HfO2 (Pca21), Cu substituting for Hf, 1 in 8 by AM05 → total magnetic moment per cell 1 μB, maximum site-projected spin moment 0.302 μB
CdHg2S3 (P3m1), Cu substituting for Cd, 1 in 4 by PBE (remark: doubtful: the moment doesn't fit the electron count, so bands are partly filled on this k-mesh) → total magnetic moment per cell 0.649 μB, maximum site-projected spin moment 0.184 μB
rhombohedral NiO3Sb (R3), neutral Sb-on-Ni antisite (SbNi) (site 1 of 2), simulation box of 40 atoms by PBE → total magnetic moment per cell 1 μB, maximum site-projected spin moment 1.399 μB
tetragonal AlGaLa2O6 (I4/m), Zr dopant on a La site (ZrLa), 1 in every 8 substituted by PBE → total magnetic moment per cell 0.926 μB, maximum site-projected spin moment 0.793 μB